Q: What does HSE06 give for an As atom (bonded to 1 Ga at 2.41 Å, 1 Al at 2.56 Å and 1 In at 2.69 Å; 4.2 Å from the defect's centre; 0.6 Å into the In0.5Ga0.5As from the interface) at an As dangling bond (backed by one As, one Ga and one In) with S in place of the As (charge -2; 1.0 Å into the In0.5Ga0.5As from the interface) in a stack of Al2O3 on As-terminated In0.5Ga0.5As(001) (remark: one small model of the interface; the alloy is an ordered stand-in; includes a wider rearrangement of the stack)?
A: The intrinsic-atomic-orbital (IAO) charge of As (ground state) is -0.35 e.